Simulation summary

IrPbBr6 (C2/m, No. 12) by r2SCAN+rVV10 => zz component of the Ir electric-field-gradient tensor in its principal axis system 16.6 ×10²¹ V/m², ηQ(Ir) 0.51, absolute value of eQV_zz/h at the iridium nucleus 327 MHz, frequency of the uppermost Ir NQR line 170 MHz